First-principles data

Q: What does GGA-PBE give for a sheet of AlCl3?
A: The valence band maximum below the vacuum level is 7.96 eV.

Q: What does PBEsol+D3(BJ) give for a free-standing 2D crystal of antimony tribromide in C2/m, monoclinic (2 layers)?
A: The valence band maximum below the vacuum level is 6.64 eV.